{"formula": "splitting in aqueous solution, by the F⁻ anion with the NH4⁺ cation, of the Si–N bond in the Si(NH2)3-NHSiH3 cluster used to model silicon nitride", "case": "3 additional explicit water molecules, 1 M preassociated etchant, associative pathway", "xc": "PBE0-D3(BJ)/SMD//B3LYP-D4", "remark": "this method missed its lab check; the change with temperature is unreliable; probably overstates the barrier, as another protonated group would leave first; ωB97M-V's Si-N barriers are far below those from measured etch rates", "log10 of the reaction rate per bond in 1/s from the Eyring equation at 80 °C with the preassociated etchant complex at 1 M": 3.5}
{"formula": "O interstitial in amorphous In-Ga-Zn-O (In:Ga:Zn = 2:1:2)", "case": "site giving a peroxo group in the 0 state, bound through one O to two Zn at 1.94 and 1.95 Å and through the other to Ga at 1.90 Å and Zn at 2.10 Å, EF at the CB edge, μ_O taken from ½O2", "xc": "HSE06 (relaxed in HSE06)", "remark": "a learned potential made the glass; not checked against measurements, and a related check on crystals missed; one site in one model", "formation energy of the defect in the 0 charge state [eV]": 0.74, "formation energy of the defect in the -1 charge state [eV]": 0.64, "formation energy of the defect in the -2 charge state [eV]": -0.62}
{"formula": "P42/nmc tetragonal modification of ZrO2", "case": "epitaxial constraint: polar phase (101), biaxial strain -3%, orientation chosen by lowest energy for this phase", "xc": "r2SCAN", "remark": "not checked against measurements", "shortest pseudocubic lattice parameter [Å]": 4.920, "intermediate pseudocubic lattice parameter [Å]": 5.134, "long-axis lattice parameter of the pseudocubic cell [Å]": 5.259}
{"formula": "reaction Ru(acac)2(CO)2* → Ru(acac)2(CO)* + CO* on Ru(0001) precovered with 5.7 NH per nm²", "case": "1.59 nm² cell, acac: acetylacetonate", "xc": "harmonic transition-state theory on r²SCAN+rVV10//rev-vdW-DF2", "remark": "the same calculation in rev-vdW-DF2 missed its lab check on clean surfaces' barriers; may be too fast, as any rise to the separated fragments isn't counted", "log10(k1/s⁻¹), forward step, T = 200 °C": 10.8, "log10(k1/s⁻¹), forward step, T = 300 °C": 11.1, "log10(k1/s⁻¹), forward step, T = 400 °C": 11.3}
{"formula": "hexagonal La2O3", "sg": "P-3m1", "case": "vacancy of O, on the O site with 6 La neighbours at a mean 2.73 Å, net spin 0 μB at charge 0 and 1 μB at charge -1", "xc": "HSE06", "remark": "one charge is never the lowest (negative U)", "total mass-weighted distortion ΔQ (0/-1) [amu^½ Å]": 2.70, "maximum atomic displacement between charge states 0 and -1 [Å]": 0.10}
{"formula": "adsorbed CH3CH2CH2 on Si-terminated Mo3Si(110)", "xc": "rev-vdW-DF2", "Bader charge on the adsorbate (net) [e]": -0.59, "change in work function due to adsorption of one adsorbate per 1.35 nm² [eV]": -0.31, "highest-frequency harmonic mode of the adsorbate [cm⁻¹]": 3016}
{"formula": "CHC on Rh(111) with 6.0 preadsorbed CH3C per nm²", "case": "slab cell with a surface area of 1.01 nm²", "xc": "r²SCAN+rVV10//rev-vdW-DF2", "remark": "the same calculation in rev-vdW-DF2 missed its lab check on clean surfaces; the slab's lower magnetic state isn't used", "formation energy (reference species: CH4(g), H2(g)) [eV]": 3.05, "E_ads − E_ads(clean surface), positive if weaker [eV]": 0.48}
{"formula": "the reaction Pt(CH3)(CO)2* → Pt(CH3)(CO)* + CO* on Si-terminated PtSi(011) (axes b < a < c)", "xc": "rev-vdW-DF2", "breaking Pt-C bond distance at the TS [Å]": 3.06, "magnitude of the imaginary vibrational wavenumber at the saddle point, slab kept rigid [cm⁻¹]": 49, "transition-state net Bader charge of the adsorbate [e]": -0.72, "zero-point energy contribution to the forward activation barrier [eV]": -0.05}
{"formula": "one Sc atom on free-standing monolayer h-BN with a single N vacancy", "case": "where it lands from above, in a periodic sheet of 71 atoms", "xc": "HSE06+rVV10 on r²SCAN+rVV10 geometries", "HOMO level, with the atom-side vacuum level as zero [eV]": -3.72, "E_LUMO vs. vacuum level on the side with the atom [eV]": -2.31}
{"formula": "dissociation of adsorbed AlHCl into adsorbed AlH and Cl on the Al/Co-terminated CoAl(110) surface", "xc": "RPBE//rev-vdW-DF2", "reaction barrier measured from the adsorbed reactant [eV]": 1.20}
{"formula": "amorphous In-Ga mixed oxide with a molar In-to-Ga ratio of 1:2", "case": "In atom (bonded to 6 O; 2.72 Å from the defect) at interstitial H (charge -1; as a hydroxyl; nearest metals Ga at 2.5 Å, In at 2.6 Å, Ga at 2.7 Å, In at 2.7 Å and In at 3.5 Å)", "xc": "HSE06 on r²SCAN geometries", "remark": "such values missed their lab check, which had only other elements; a learned potential made the glass; metals trap two of the electrons, and in HSE06 such forms are almost never as stable as charge +1; includes a lasting rearrangement of the glass", "¹¹⁵In nuclear quadrupole coupling constant (C_Q) [MHz]": -182}
{"formula": "amorphous indium gallium zinc oxide with an atomic ratio of In:Ga:Zn = 3:1:1", "case": "O atom (bonded to 2 In, 1 Ga and 1 Zn at 1.86 to 2.29 Å), pristine, quenched model 1", "xc": "LAK on r²SCAN geometries", "remark": "such values missed their lab check; a learned potential made the glass; the sign means little, as η is near 1", "oxygen-17 quadrupolar coupling C_Q [MHz]": -2.96}
{"formula": "amorphous In-Ga-Zn oxide (In:Ga:Zn = 3:1:2)", "case": "Zn atom (bonded to 4 O at 1.91 to 1.98 Å), defect-free, quenched sample 7", "xc": "HSE06 on r²SCAN geometries", "remark": "such values missed their lab check; a learned potential made the glass", "⁶⁷Zn quadrupole coupling constant (C_Q) [MHz]": 14.4}
{"formula": "hydroxylated α-cristobalite SiO2(101) (4.9 OH/nm², single silanols)", "case": "etch step (*O)3HfF + HF(g) + H2O(g) → (*O)2HfF2···*OH + H2O(g) (HF adding across the Hf-O back bond, with H2O as the proton's relay; Hf in place of the reacting Si atom), A_cell = 1.63 nm²", "xc": "HSE06-D3(BJ)//r²SCAN+rVV10", "calculated initial thin-slab band gap including surface states [eV]": 7.67, "slab valence band maximum (VBM) including surface states, relative to vacuum, before reaction [eV]": -9.11, "slab LUMO energy vs. vacuum before the reaction step [eV]": -1.45, "calculated E_LUMO − E_HOMO of the reacted thin slab (surface states counted, any gas product removed) [eV]": 7.59, "E_HOMO − E_vac of the slab (after the step, any gaseous product desorbed) [eV]": -9.26, "lowest unoccupied orbital energy ε_LUMO of the slab relative to E_vac (post-step, any volatile product removed) [eV]": -1.67}
{"formula": "CH3C(CH2)NC(CH3)NCCH2 on Ni-terminated delta-Ni2Si(100) (axes b < a < c)", "xc": "rev-vdW-DF2", "nearest-neighbour C_ads–Ni_surf distance [Å]": 1.90, "nearest-neighbour N_ads–Si_surf distance [Å]": 1.86, "nearest-neighbour N_ads–Ni_surf distance [Å]": 1.95, "longest intra-adsorbate C-C bond length [Å]": 1.51, "r_max(C–N), adsorbate-internal bonds [Å]": 1.43}
{"formula": "amorphous Ga-Zn mixed oxide with a molar Ga-to-Zn ratio of 1:5", "case": "Zn atom (neighbours O at 1.91, 1.94, 1.96 and 2.04 Å; nearest metal Zn at 3.13 Å; 2.82 Å from the defect) at an O vacancy holding two H (charge +1; as two H on metals; the missing O was bonded to 2 Ga and 1 Zn; nearest metals Ga at 1.7 Å, Zn at 1.8 Å, Ga at 2.9 Å, Zn at 3.5 Å and Zn at 3.5 Å)", "xc": "r2SCAN", "remark": "a learned potential made the glass; the isotropic part lacks core polarization; this form is never the stable one in HSE06", "contact hyperfine coupling to the Zn-67 nucleus [MHz]": -5.6, "smallest-magnitude principal value of the ⁶⁷Zn hyperfine tensor [MHz]": -5.4, "⁶⁷Zn hyperfine principal value (intermediate in magnitude) [MHz]": -5.6, "zinc-67 principal hyperfine parameter A of largest magnitude [MHz]": -5.7}